* AuAg2 (Immm), (100) surface, 10.0 Å film: r²SCAN average nearest-neighbor distance ⟨d_NN⟩ 2.840 angstrom, slab thickness d between the centres of the outermost atoms 8.551 angstrom, minimum interatomic distance 2.811 angstrom
* hexagonal RhCo7 (P-6m2, No. 187), iridium atom occupying a cobalt lattice site (IrCo) (site 1 of 3), 1 in 21: optB88-vdW (remark: doubtful: it includes the strain energy of another functional's geometry) substitution energy E_sub 0.04 eV
* Ba3CaRh2O9 (P-3m1), Ni substituting for Rh, 1 in 4: HSE06 (remark: doubtful: the cell isn't fully relaxed) substitution energy E_sub 0.67 eV
* Fe4Al3Si (P4/mmm), (110) surface, 9.9 Å film: MS0 vacuum work function 4.52 eV
* tetragonal LaScRhSi2 (I-4m2, No. 119), neutral antisite rhodium on the scandium sublattice (RhSc), 25-atom cell: vdW-DF-cx average DOS within approximately ±0.4 eV of the Fermi level 0.445 states/eV per atom
* tetragonal Au5Ag4Zn (P4/mmm, No. 123): PBEsol compression modulus 146 GPa
* beta-gallium monosulfide (P6_3/mmc, No. 194), manganese atom occupying a gallium lattice site (MnGa), 1 in 16: HSE06 calculated max. energy gap near E_F 1.250 eV, calculated electronic gap between occupied and empty levels 0.600 eV, total magnetic moment per cell 4 Bohr magnetons, maximum local spin moment 4.116 Bohr magnetons; vs experiment: undoped GaS (P63/mmc): band gap 2.53 eV
* Ti3MoCo2SiGe2 (Pm): LDA (remark: doubtful: it includes the strain energy of another functional's geometry) mixing energy relative to Ti3MoCo2Si3 and Ti3MoCo2Ge3 in the Amm2 structure 13.22 meV per atom
* tetragonal WTiO4 (I4_1md, No. 109), (110) facet, 11.9 Å film: PET-OMAD-S (machine-learned potential) specific surface energy 1.08 J m-2
* YLuO3 (R-3), (10-11) surface, 9.3 Å film: r²SCAN specific surface energy 1.86 J m-2
* orthorhombic ZrTi2Co2Si3 (Cmcm, No. 63): HSE06 formation enthalpy -0.70 eV atom⁻¹
* Zr3NbN3 (Cmcm), (001) surface, 9.2 Å film: r2SCAN+SOC vacuum work function 2.97 eV